Simulation summary

Within r²SCAN, CuAu-type PtNi is found to have a DOS near E_F (about ±0.2 eV) of 0.998 states/eV per atom, a Fermi-surface average of v_F of 4.267 10⁵ m/s, a spin polarization near E_F of -61.23 %, a VRH shear modulus G of 101.3 GPa, a Young's modulus (Voigt–Reuss–Hill average) of 265.6 GPa and a stiffness matrix element C11 of 384.3 GPa.

Within PBE, InLi3 (Fm-3m) (+3% uniaxial strain along [110], other dimensions held) is found to have a DOS near E_F (about ±0.2 eV) of 0.409 states/eV per atom, a Fermi-surface average of v_F of 8.342 10⁵ m/s, an elastic strain energy of 2.242 meV per atom and a σ (uniaxial, tension positive) of 1.541 GPa.

Ru4NbTaTi2 (P4/mmm) (+2.4% biaxial strain in the (001) plane) was studied in r²SCAN, where its DOS near E_F (about ±0.2 eV) equals 0.763 states/eV per atom.

Within PBE, Yb (Im-3m) (remark: doubtful) is found to have a DOS near E_F (about ±0.2 eV) of 2.058 states/eV per atom and a Fermi-surface average of v_F of 1.261 10⁵ m/s.

Within PBE+D3(BJ), PtMoS4 (P-6m2) is found to have a DOS near E_F (about ±0.2 eV) of 0.528 states/eV per atom.

PtLiF6 (R-3) was studied in r²SCAN, where its DOS near E_F (about ±0.2 eV) equals 0.937 states/eV per atom.

Within PW91, FeMnGe4 (I422) (+1% biaxial strain in the (100) plane) is found to have a DOS near E_F (about ±0.2 eV) of 0.557 states/eV per atom.

Ru2NbTa (P4/mmm) (+0.75% biaxial strain in the (001) plane) was studied in PBEsol, where its DOS near E_F (about ±0.2 eV) equals 0.890 states/eV per atom and its average in-plane normal stress (+ tensile, − compressive) equals 2.194 GPa.

Within LDA, WP2 (C2/m) (+2.4% uniaxial strain along [001], other dimensions held) is found to have a DOS near E_F (about ±0.2 eV) of 0.249 states/eV per atom, an elastic strain energy of 10.03 meV per atom and a σ (uniaxial, tension positive) of 9.229 GPa.

Within PBE, TiSi (Cmmm) (+1.6% uniaxial strain along [001]) is found to have a DOS near E_F (about ±0.2 eV) of 0.587 states/eV per atom, an elastic strain energy of 1.894 meV per atom and a σ (uniaxial, tension positive) of 2.509 GPa.

Within PBEsol, Pd6Ge2Si (P-6) (-3.6% biaxial strain in the (0001) plane, other dimensions held) is found to have a DOS near E_F (about ±0.2 eV) of 0.189 states/eV per atom, an elastic strain energy of 53.40 meV per atom and an average in-plane normal stress (+ tensile, − compressive) of -17.96 GPa.

Nb4BCTe2 (P-3m1) was studied in PBEsol, where its DOS near E_F (about ±0.2 eV) equals 0.517 states/eV per atom.

Within rev-vdW-DF2, SnPbS3 (R3m) is found to have a DOS near E_F (about ±0.2 eV) of 0.155 states/eV per atom.

Within optB88-vdW, Ni4ZrSrP4 (C2/m) (-1% biaxial strain in the (100) plane) is found to have a DOS near E_F (about ±0.2 eV) of 0.317 states/eV per atom.

TiBiFe2O6 (R3) (-2.25% uniaxial strain along [0001]) was studied in PBE (remark: not the ground state), where its DOS near E_F (about ±0.2 eV) equals 0.553 states/eV per atom, its spin polarization near E_F equals -99.96 % and its largest on-site spin moment equals 3.470 Bohr magnetons.

diamond-cubic Ge (Fd-3m) was studied in LDA, where its DOS near E_F (about ±0.2 eV) equals 0.014 states/eV per atom.

SnFe6As (P-6m2) (-1% biaxial strain in the (0001) plane) was studied in PBE, where its DOS near E_F (about ±0.2 eV) equals 0.622 states/eV per atom, its spin polarization near E_F equals -9.24 %, its largest on-site spin moment equals 2.413 Bohr magnetons, its elastic strain energy equals 1.915 meV per atom and its average in-plane normal stress (+ tensile, − compressive) equals -2.399 GPa.

Within PBEsol, C15 Ir2La (on the lattice of SrIr2) (remark: doubtful) is found to have a DOS near E_F (about ±0.2 eV) of 0.532 states/eV per atom.

Within revTPSS, CaRu2HfO6 (R32) is found to have a DOS near E_F (about ±0.2 eV) of 0.443 states/eV per atom, a spin polarization near E_F of -82.07 % and a largest on-site spin moment of 0.744 Bohr magnetons.

Within PBE, Gd2SeS (R-3m) (remark: doubtful) is found to have a DOS near E_F (about ±0.2 eV) of 0.699 states/eV per atom.

Mo2NbTa (Pmmm) (+1.5% shear strain between [010] and [001]) was studied in LAK, where its DOS near E_F (about ±0.2 eV) equals 0.732 states/eV per atom, its Fermi-surface average of v_F equals 6.216 10⁵ m/s, its elastic strain energy equals 1.250 meV per atom and its shearing stress equals 1.486 GPa.

Within revPBE, GaAgPtMg (F-43m) (at 4 GPa) is found to have a DOS near E_F (about ±0.2 eV) of 0.300 states/eV per atom and a Fermi-surface average of v_F of 10.75 10⁵ m/s.

Within LDA, SnPbCu2S5 (P3m1) (at 0.5 GPa) is found to have a DOS near E_F (about ±0.2 eV) of 0.617 states/eV per atom.

Within PW91, AlCuNiCo (I-4m2) is found to have a DOS near E_F (about ±0.2 eV) of 1.190 states/eV per atom, a Fermi-surface average of v_F of 1.862 10⁵ m/s, a spin polarization near E_F of -63.00 % and a largest on-site spin moment of 0.706 Bohr magnetons.